Computed values

CsK2Rb2F5 (C2/m), -3% uniaxial strain along [001] by DFT (PBEsol) → strain-induced change in total energy 1.680 meV/atom, stress along the uniaxial loading direction (positive for tension) -0.799 GPa
triclinic Mg<sub>2</sub>AsP<sub>7</sub> (P1), -1% biaxial strain in the (001) plane by DFT (r2SCAN) → strain-induced change in total energy 1.525 meV/atom, average in-plane stress (σ<sub>xx</sub> + σ<sub>yy</sub>)/2 (tensile > 0) -1.224 GPa
NaAg3HfS4 (P-43m), +1.12% shear strain between [001] and [110] by optB88-vdW → strain-induced change in total energy -0.528 meV/atom, τ<sub>shear</sub> 0.085 GPa
Rb3BAs2 (C2/c), +5.4% shear strain between [001] and [010] by DFT (PBEsol) → strain-induced change in total energy 2.203 meV/atom, τ<sub>shear</sub> 0.387 GPa
rhombohedral In<sub>4</sub>Ga<sub>3</sub>P<sub>3</sub>As<sub>4</sub> (R3m), +3% uniaxial strain along [0001], other dimensions held by DFT (PBEsol) → strain-induced change in total energy 8.477 meV/atom, stress along the uniaxial loading direction (positive for tension) 3.620 GPa
trigonal MgCd<sub>2</sub>S<sub>3</sub> (P-3m1), -0.5% biaxial strain in the (0001) plane by DFT (r2SCAN) → strain-induced change in total energy 0.573 meV/atom, average in-plane stress (σ<sub>xx</sub> + σ<sub>yy</sub>)/2 (tensile > 0) -0.762 GPa
orthorhombic CoB (Pnma), -1.5% biaxial strain in the (010) plane by hybrid DFT (HSE06) → strain-induced change in total energy 6.124 meV/atom, average in-plane stress (σ<sub>xx</sub> + σ<sub>yy</sub>)/2 (tensile > 0) -9.026 GPa
cubic Ba<sub>2</sub>RuInO<sub>6</sub> (Fm-3m), +0.5% biaxial strain in the (111) plane by SevenNet-0 (machine-learned potential) (remark: not the ground state) → strain-induced change in total energy 0.518 meV/atom, average in-plane stress (σ<sub>xx</sub> + σ<sub>yy</sub>)/2 (tensile > 0) 1.144 GPa